Computed values

formula & space group & case & method & remark & highest saddle-point energy relative to the substitutional solute [eV] \\
\hline
W & Pm$\bar{3}$n & interstitial lithium diffusion & optB86b-vdW on r2SCAN geometries & the same calculation in r2SCAN missed its lab check & 3.50 \\